First-principles data

Crystal; Symmetry; Functional; Remark; Result
DyNi2B2C; I4/mmm; DFT-r2SCAN; metallic, and in good metals electrons carry most of the heat; "electronic thermal conductivity κe at 300 K estimated using the Wiedemann-Franz law 23 W m-1 K-1; Pugh ratio (K/G) 2.43; longitudinal wave velocity 6.14 km/s; transverse acoustic velocity 3.17 km/s; average acoustic velocity 3.54 km/s; ΘD 479 K; theoretical minimum κL 1.4 W m-1 K-1"
Sc3Pt2; P-3m1; DFT-r2SCAN; metallic, and in good metals electrons carry most of the heat; "Wiedemann–Franz estimate of the electron thermal conductivity in PBEsol at 300 K 43 W m-1 K-1; Pugh ratio (K/G) 2.42; longitudinal wave velocity 4.60 km/s; transverse acoustic velocity 2.38 km/s; average acoustic velocity 2.66 km/s; ΘD 290 K; theoretical minimum κL 0.70 W m-1 K-1"
ScNb2B6; P6/mmm; DFT-r2SCAN; metallic, and in good metals electrons carry most of the heat; "electronic thermal conductivity κe at 300 K estimated using the Wiedemann-Franz law 93 W m-1 K-1; Pugh ratio (K/G) 1.12; longitudinal wave velocity 9.97 km/s; transverse acoustic velocity 6.36 km/s; average acoustic velocity 6.99 km/s; ΘD 988 K; theoretical minimum κL 2.8 W m-1 K-1"
Ruddlesden-Popper Sr3Fe2O7; -; r2SCAN+U; metallic, and in good metals electrons carry most of the heat; "Wiedemann–Franz estimate of the electron thermal conductivity in PBEsol at 300 K 16 W m-1 K-1; Pugh ratio (K/G) 1.72; longitudinal wave velocity 6.75 km/s; transverse acoustic velocity 3.86 km/s; average acoustic velocity 4.29 km/s; ΘD 552 K; theoretical minimum κL 1.5 W m-1 K-1"